Computed values

r²SCAN predicts that an In atom (neighbours O at 2.04, 2.14, 2.19 and 2.19 Å; nearest metal Zn at 3.13 Å; 1.96 Å from the defect) with the most spin in its sphere at an O vacancy (charge +1; the missing O was bonded to 3 In and 1 Zn; nearest metals Zn at 1.8 Å, In at 2.0 Å, In at 2.3 Å, In at 2.5 Å and Ga at 3.6 Å) in InGaZnO4 in the amorphous state (remark: not checked against measurements; a learned potential made the glass; this method's Ga and In couplings were 30 to 70% too small in two measured radicals; the isotropic part lacks core polarization; this form is never the stable one in HSE06) has an isotropic ¹¹⁵In hyperfine coupling of 1057 MHz, a principal ¹¹⁵In hyperfine value (smallest in size) of 1010 MHz, a principal ¹¹⁵In hyperfine value (middle in size) of 1015 MHz and a principal ¹¹⁵In hyperfine value (largest in size) of 1146 MHz.